GaAlLu2O6 (#8) by MACE-MPA-0 (machine-learned potential) (remark: doubtful: the cell and its end members may not have kept one structure) → ΔE_mix vs. Cm AlGa3O6 and Cm Lu3AlO6 8.744 meV per atom